Computed values

According to r2SCAN, NaSnP (sodium tin phosphide) (P6_3mc) has a crystallographic density D_x of 3.75 g/cm3 and an energy above the convex hull of competing phases of -44 meV atom⁻¹. At the r²SCAN+rVV10 level, RhVO4 (rhodium vanadium oxide) (I4_1md) shows a crystallographic density D_x of 6.00 g/cm3, an energy above the convex hull of competing phases of 18 meV atom⁻¹ and a cohesive energy of 5.58 eV atom⁻¹. At the r2SCAN level, intermetallic MoMnRh2 (I4/mmm) shows a crystallographic density D_x of 10.48 g/cm3, an energy above the convex hull of competing phases of 62 meV atom⁻¹, a cohesive energy of 5.18 eV atom⁻¹ and a density of states at the Fermi energy of 0.81 per eV per atom. At the r2SCAN level, Ti2ReC3 (P63/mmc) shows a crystallographic density D_x of 8.81 g/cm3, an energy above the convex hull of competing phases of 97 meV atom⁻¹, a cohesive energy of 7.20 eV atom⁻¹ and a density of states at the Fermi energy of 0.35 per eV per atom. At the r²SCAN+rVV10 level, RbGeI3 (R3c) shows a crystallographic density D_x of 4.38 g/cm3, an energy above the convex hull of competing phases of 27 meV atom⁻¹ and a cohesive energy of 2.71 eV atom⁻¹. According to r²SCAN+rVV10, ScSb2S4I (C2/m) (without spin polarization) has a crystallographic density D_x of 4.36 g/cm3 and a cohesive energy of 3.85 eV atom⁻¹. At the r²SCAN+rVV10 level, ordered Mg0.5Zn0.5Se (P-4m2) shows a crystallographic density D_x of 4.25 g/cm3 and a cohesive energy of 3.35 eV atom⁻¹. According to r2SCAN, ScVC2 (scandium vanadium carbide) (R-3m) has a crystallographic density D_x of 4.77 g/cm3, an energy above the convex hull of competing phases of 81 meV atom⁻¹, a cohesive energy of 6.55 eV atom⁻¹ and a density of states at the Fermi energy of 0.18 per eV per atom. At the r²SCAN+rVV10 level, Cu2ZrBr6 (copper zirconium bromide) (Cm) shows a crystallographic density D_x of 4.72 g/cm3, an energy above the convex hull of competing phases of 17 meV atom⁻¹ and a cohesive energy of 3.59 eV atom⁻¹. At the PBE level, Ce2BeSi3 (cerium beryllium silicide) (P-6m2) shows a crystallographic density D_x of 5.39 g/cm3, an energy above the convex hull of competing phases of -17 meV atom⁻¹, a cohesive energy of 4.97 eV atom⁻¹ and a density of states at the Fermi energy of 1.38 per eV per atom. At the optB86b-vdW level, Tl5BiGe2I12 (R3) shows a crystallographic density D_x of 5.81 g/cm3 and an energy above the convex hull of competing phases of 59 meV atom⁻¹. At the r2SCAN level, NaCo(CO3)2 (P-3) shows a crystallographic density D_x of 3.20 g/cm3, an energy above the convex hull of competing phases of 53 meV atom⁻¹ and a cohesive energy of 5.30 eV atom⁻¹. At the r²SCAN+rVV10 level, NaTl2AlF6 (sodium thallium aluminum fluoride) (Fm-3m) shows a crystallographic density D_x of 6.78 g/cm3, an energy above the convex hull of competing phases of -36 meV atom⁻¹ and a cohesive energy of 4.51 eV atom⁻¹. At the r2SCAN level, Tl4BS3I (Cc) shows a crystallographic density D_x of 6.23 g/cm3, an energy above the convex hull of competing phases of 49 meV atom⁻¹ and a cohesive energy of 3.26 eV atom⁻¹. According to r2SCAN, NaBaPtH5 (sodium barium platinum hydride) (Imm2) has a crystallographic density D_x of 5.05 g/cm3, an energy above the convex hull of competing phases of 22 meV atom⁻¹ and a cohesive energy of 3.11 eV atom⁻¹. According to r²SCAN+rVV10, NaVTeO6 (P3) has a crystallographic density D_x of 4.45 g/cm3, an energy above the convex hull of competing phases of 40 meV atom⁻¹ and a cohesive energy of 4.67 eV atom⁻¹. According to PBEsol, LiNbO3-type LiOsO3 has a crystallographic density D_x of 8.44 g/cm3 and a density of states at the Fermi energy of 0.25 per eV per atom. According to r²SCAN+rVV10, K2Sn3S6 (potassium tin sulfide) (C2/m) has a crystallographic density D_x of 3.59 g/cm3 and a cohesive energy of 3.60 eV atom⁻¹. According to r²SCAN+rVV10, LiCuZrS3 (lithium copper zirconium sulfide) (Cm) has a crystallographic density D_x of 3.91 g/cm3, an energy above the convex hull of competing phases of 30 meV atom⁻¹ and a cohesive energy of 4.87 eV atom⁻¹. When Ca2Si (Pnma) is measured, the density is 2.12 g/cm³ (X-ray). At the r2SCAN level, orthorhombic Ca2Si shows a crystallographic density D_x of 2.18 g/cm3, an energy above the convex hull of competing phases of -43 meV atom⁻¹ and a cohesive energy of 3.49 eV atom⁻¹. Experiment gives TlAgSe (Pnma) a density of 8.93 g/cm³ (TiNiSi type, X-ray diffraction). At the r2SCAN level, TlAgSe (thallium silver selenide) (Pnma) shows a crystallographic density D_x of 8.74 g/cm3, an energy above the convex hull of competing phases of -9 meV atom⁻¹ and a cohesive energy of 2.81 eV atom⁻¹. According to r2SCAN, NiPtS2 (nickel platinum sulfide) (Pmna) has a crystallographic density D_x of 7.70 g/cm3 and a cohesive energy of 4.55 eV atom⁻¹. According to r²SCAN+U, CoNbO4 (cobalt niobium oxide) (I4_1md) has a crystallographic density D_x of 5.82 g/cm3. In the lab, PbPtF6 (R-3m) shows a density of 7.98 g/cm³ (BaGeF6 type, powder). According to r²SCAN+rVV10, PbPtF6 (lead platinum fluoride) (R-3m) has a crystallographic density D_x of 8.03 g/cm3 and a cohesive energy of 3.83 eV atom⁻¹. According to r2SCAN, NiZnSb (F-43m) has a crystallographic density D_x of 8.03 g/cm3, an energy above the convex hull of competing phases of -29 meV atom⁻¹, a cohesive energy of 3.13 eV atom⁻¹ and a density of states at the Fermi energy of 0.36 per eV per atom. According to r2SCAN, CsNaLiCl3 (cesium sodium lithium chloride) (Imm2) has a crystallographic density D_x of 2.74 g/cm3, an energy above the convex hull of competing phases of 32 meV atom⁻¹ and a cohesive energy of 3.32 eV atom⁻¹. At the r²SCAN+rVV10 level, NaCl-type PrBi shows a crystallographic density D_x of 8.36 g/cm3, an energy above the convex hull of competing phases of -240 meV atom⁻¹ and a density of states at the Fermi energy of 0.12 per eV per atom. At the r2SCAN level, intermetallic CoNiBe2 (Pmc2_1) shows a crystallographic density D_x of 6.26 g/cm3, an energy above the convex hull of competing phases of 143 meV atom⁻¹, a cohesive energy of 4.45 eV atom⁻¹ and a density of states at the Fermi energy of 0.36 per eV per atom. According to r2SCAN, LiMg3Pd4Sb4 (lithium magnesium palladium antimonide) (P-43m) has a crystallographic density D_x of 6.70 g/cm3, an energy above the convex hull of competing phases of 14 meV atom⁻¹, a cohesive energy of 3.41 eV atom⁻¹ and a density of states at the Fermi energy of 0.36 per eV per atom. At the LDA level, intermetallic Ti2VAu (P4_2/mmc) shows a crystallographic density D_x of 9.64 g/cm3 and a density of states at the Fermi energy of 0.74 per eV per atom. At the r2SCAN level, intermetallic SrSn2 (R-3m) shows a crystallographic density D_x of 5.20 g/cm3, an energy above the convex hull of competing phases of -42 meV atom⁻¹, a cohesive energy of 3.37 eV atom⁻¹ and a density of states at the Fermi energy of 0.13 per eV per atom. At the r²SCAN+rVV10 level, Sn2SeCl2 (P-3m1) shows a crystallographic density D_x of 4.54 g/cm3, an energy above the convex hull of competing phases of 93 meV atom⁻¹ and a cohesive energy of 3.28 eV atom⁻¹.